First-principles data

[r²SCAN] monoclinic Ag₂SiO₃ (silver metasilicate) in C2/c, (001) face: surface energy = 0.5 J/m2
[r²SCAN] trigonal B₃LiNaSi in P3̄m1: volume = 14 Å³/atom